Simulation summary

compound, space group, system, functional, result
rhombohedral Hf2Cr3Mn, #166, "tantalum dopant on a hafnium site, 1 in 8", HISS, "near-Fermi-level density of states (DOS, window half-width ≈ 0.4 eV) 0.395 states/eV per atom"
tetragonal MgLa2Ni3Sb4, #115, "neutral nickel vacancy (5-fold site), 30-atom cell", DFT-LDA, "near-Fermi-level density of states (DOS, window half-width ≈ 0.4 eV) 0.400 states/eV per atom"
Sr2Pt4AlGe3, P-4m2, "Si substituting for Ge (4-fold site), 1 in 12", DFT (PBEsol), "near-Fermi-level density of states (DOS, window half-width ≈ 0.4 eV) 0.551 states/eV per atom"
hexagonal Co2Al5, #194, "vanadium dopant on an aluminum site (next to 6 Al and 6 Co), 1 in 20", TM, "near-Fermi-level density of states (DOS, window half-width ≈ 0.4 eV) 0.348 states/eV per atom"
monoclinic Zr3NbSi4C8, #6, "phosphorus dopant on a carbon site (site 1 of 8), 1 in 16", DFT (PBEsol), "near-Fermi-level density of states (DOS, window half-width ≈ 0.4 eV) 0.280 states/eV per atom"
monoclinic ordered Sn0.25Ge0.75, #8, "bismuth dopant on a germanium site (site 10 of 12), 1 in 36", optB88-vdW, "near-Fermi-level density of states (DOS, window half-width ≈ 0.4 eV) 0.132 states/eV per atom"
rhombohedral SrLa3Rh8, #160, "neutral strontium on the lanthanum site (next to 1 La, 12 Rh and 3 Sr), 36-atom cell", HISS, "near-Fermi-level density of states (DOS, window half-width ≈ 0.4 eV) 0.446 states/eV per atom"
tetragonal Mn2FeB2, #127, -, WC, "near-Fermi-level density of states (DOS, window half-width ≈ 0.4 eV) 0.793 states/eV per atom; spin polarization around the Fermi energy 20.31 %; maximum local spin moment 1.785 Bohr magnetons"